DFT results

crystal & case & method & remark & result \\
\hline
clean (110) facet of Mo & reaction Hf(NMe2)4 → Hf(NMe2)3* + NMe2* (Hf(NMe2)4 = tetrakis(dimethylamido)hafnium) at a full inhibitor layer of ethanol (bound by EtOH → C2H5O* + ½ H2; 5.9 per nm²), less one molecule per cell,, 1.54 nm² surface unit cell & r2SCAN+rVV10 & not checked against measurements; the inhibitors move aside, over an unknown barrier; the reference layer relaxed to a lower form & TS energy relative to separated reactants 1.93 eV; energy barrier with respect to the adsorbed state 2.59 eV; change in transition-state energy on inhibition, inhibited minus uninhibited, most favourable site on each surface 5.13 eV \\
non-crystalline SiO$_2$ with 4.1 surface OH groups per square nanometer & reaction O-H* + MoO2Cl2 → O-MoO2Cl* + HCl at a full inhibitor layer of butyltrihydroxysilane (bound by Si(nBu)(OH)3 + H* → SiC4H11O2* + H2O; 2.8 per nm²), 1.45 nm² surface unit cell & ωB97M-V//r2SCAN+rVV10 & not checked against measurements; an unconfirmed saddle; one patch of a glass that a learned potential made; the slab has a lower form & TS energy relative to separated reactants 0.28 eV; energy barrier with respect to the adsorbed state 1.35 eV \\